formula  symmetry  system  theory  remark  result
PdIn2  -  (111) thin film, thickness: approx. 7 Å  r²SCAN  doubtful  average DOS within approximately ±0.2 eV of the Fermi level 0.522 states/eV per atom
Heusler HfPd2Sn  Fm-3m  -  PBEsol  -  average DOS within approximately ±0.2 eV of the Fermi level 0.402 states/eV per atom; ⟨vF⟩ 5.278 10⁵ m/s; elastic stiffness c11 162.4 GPa; elastic stiffness c12 169.5 GPa; elastic stiffness c44 71.27 GPa
MoAl  -  (100) thin film, thickness: approx. 8 Å  r²SCAN  -  average DOS within approximately ±0.2 eV of the Fermi level 0.840 states/eV per atom
orthorhombic Hf3Zr2Mn  #65  -  TM  -  average DOS within approximately ±0.2 eV of the Fermi level 0.627 states/eV per atom